First-principles data

Task: estimate the PBEsol result for NiAs-type VP(10-10) (8.0 Å thick film).
Answer: mean distance to the nearest neighbour 2.327 Å, distance between the film's outermost nuclei 7.179 Å and shortest distance between two atoms 2.284 Å

Q: What does PBEsol give for the (11-20) surface of GaAlSb2 (R3m) (8.7 Å film)?
A: The mean distance to the nearest neighbour is 2.648 Å, the distance between the film's outermost nuclei is 7.185 Å and the shortest distance between two atoms is 2.629 Å.

Q: What does r2SCAN give for tetragonal C4 Nb2 Ta1 Ti1(110) (P4mm, #99) (6.6 Å thick film)?
A: The mean distance to the nearest neighbour is 2.136 Å, the distance between the film's outermost nuclei is 4.612 Å and the shortest distance between two atoms is 2.074 Å.

Task: estimate the r2SCAN+rVV10 result for an ultrathin sheet of hexagonal MoTe<sub>2</sub> (1 monolayer).
Answer: mean distance to the nearest neighbour 2.719 Å, height between the outermost atoms 3.588 Å and lattice constant a 3.539 Å

Q: What does PBEsol give for a thin film exposing the (100) face of Ge1 Si1 W1 (ca. 8 Å thick, outermost germanium exchanged for carbon)?
A: The mean distance to the nearest neighbour is 2.380 Å, the height between the outermost atoms is 6.572 Å and the distance from a replaced site to the nearest atom of the rest of the film is 2.047 Å.

Task: estimate the PBE result for the (010) surface of CoWP (Pnma) (7.5 Å film).
Answer: mean distance to the nearest neighbour 2.292 Å, distance between the film's outermost nuclei 5.822 Å and shortest distance between two atoms 2.206 Å

Task: estimate the r2SCAN result for orthorhombic Al4 Ga1 P5(100) (Imm2, #44) (5.8 Å thick film).
Answer: mean distance to the nearest neighbour 2.335 Å, distance between the film's outermost nuclei 4.247 Å and shortest distance between two atoms 2.314 Å

Q: What does PBEsol give for tetragonal Co2 Mo2 Ni1(110) (I4/mmm, #139) (5.5 Å thick film)?
A: The mean distance to the nearest neighbour is 2.464 Å, the distance between the film's outermost nuclei is 3.807 Å and the shortest distance between two atoms is 2.376 Å.

Task: estimate the PBE result for the (001) surface of scheelite-type SrMoO4 (I41/a) (9.1 Å film).
Answer: mean distance to the nearest neighbour 1.915 Å, distance between the film's outermost nuclei 7.966 Å and shortest distance between two atoms 1.764 Å

Task: estimate the PBE+D3(BJ) result for an ultrathin sheet of Bi2Te3-type In<sub>2</sub>Te<sub>3</sub> (R-3m, #166) (2 ML).
Answer: mean distance to the nearest neighbour 2.935 Å, height between the outermost atoms 16.31 Å and mean spacing of the layers 9.399 Å

Task: estimate the PBE result for orthorhombic Hf1 N3 Ti1 Zr1(010) (Imm2, #44) (4.5 Å thick film).
Answer: mean distance to the nearest neighbour 2.160 Å, distance between the film's outermost nuclei 2.475 Å and shortest distance between two atoms 2.135 Å

Task: estimate the PBE+D3(BJ) result for an ultrathin sheet of trigonal Mo1 Se1 Te1 (P3m1, #156) (2 ML).
Answer: mean distance to the nearest neighbour 2.595 Å, height between the outermost atoms 10.10 Å and mean spacing of the layers 6.604 Å